Task: estimate the r²SCAN result for Sc₂O (I4₁/amd).
Answer: shear modulus 74 GPa and Young's modulus 185 GPa